## NaGaTeS [I2_12_12_1, no. 24]
r2SCAN+rVV10 results
distance between the nearest gallium and sulfur atoms: 2.29 Å
distance between the nearest gallium and tellurium atoms: 2.60 Å
distance between the nearest sodium and sulfur atoms: 2.79 Å

## PdP2O7 [P2_1/c, no. 14]
r2SCAN results
distance between the nearest phosphorus and oxygen atoms: 1.52 Å
distance between the nearest palladium and oxygen atoms: 1.97 Å